DFT results

* the reaction Ru(Me-amd)2(CO)2(g) + SiH3CH3(g) → RuSi(s) + 2 CH3NCCH2(g) + 2 HCN(g) + 2 CO(g) + 4 H2(g) + CH4(g), Me-amd: N,N'-dimethylacetamidinate: RPBE//rev-vdW-DF2 (remark: this method missed its lab check, putting depositions too far uphill) electronic reaction energy 5.80 eV, reaction free energy with each gas at 1 bar (200 °C) -1.26 eV, reaction free energy with each gas at 1 bar (300 °C) -2.51 eV, reaction free energy with each gas at 1 bar (400 °C) -3.76 eV
* reaction PtF₆(g) + 5/4 Si₂H₆(g) → PtSi(s) + 3/2 SiF₄(g) + 15/4 H₂(g), per PtF₆ consumed: rev-vdW-DF2 (remark: this method missed its lab check, putting depositions too far uphill) electronic reaction energy -17.95 eV, reaction free energy with each gas at 1 bar (200 °C) -19.42 eV, reaction free energy with each gas at 1 bar (300 °C) -19.70 eV, reaction free energy with each gas at 1 bar (400 °C) -19.98 eV
* reaction Mo(acac)3(g) + 9/2 N2H4(g) → Mo(s) + 9 HCN(g) + 6 CO(g) + 15 H2(g), acac: acetylacetonate: rev-vdW-DF2 (remark: this method missed its lab check, putting depositions too far uphill) electronic reaction energy 21.32 eV, reaction free energy with each gas at 1 bar (200 °C) 0.53 eV, reaction free energy with each gas at 1 bar (300 °C) -2.92 eV, reaction free energy with each gas at 1 bar (400 °C) -6.39 eV
* reaction 2 Al(CH3)2Cl(g) + 1/2 [CoCl2]2(g) + H2(g) → Co(s) + 2 Al(CH3)Cl2(g) + 2 CH4(g): r2SCAN+rVV10//rev-vdW-DF2 (remark: this method missed its lab check, putting depositions too far uphill) electronic reaction energy -3.74 eV, reaction free energy with each gas at 1 bar (200 °C) -3.55 eV, reaction free energy with each gas at 1 bar (300 °C) -3.54 eV, reaction free energy with each gas at 1 bar (400 °C) -3.53 eV